Calculated properties

compound	system	theory	remark	areal density of contacts from the film's O to the electrode's Mo [per nm²]	shortest length of contacts from the film's O to the electrode's Mo [Å]	mean length of contacts from the film's O to the electrode's Mo [Å]	areal density of contacts from the film's Zr to the electrode's Mo [per nm²]	shortest length of contacts from the film's Zr to the electrode's Mo [Å]	mean length of contacts from the film's Zr to the electrode's Mo [Å]
zero-bias MIM junction of FE ZrO2(001) (Pca2_1) with Mo(110) on both sides	8 cation planes thick, bcc Mo strained to fit the film, abrupt single-domain model, polarization counted from cubic fluorite, with 1/2 N added for each outermost cation at its top interface, polarized away from the top interface, at the interface that the polarization points toward	r2SCAN+rVV10	not checked against measurements; the film reconstructed here	11.3	2.09	2.16	27.5	2.80	3.23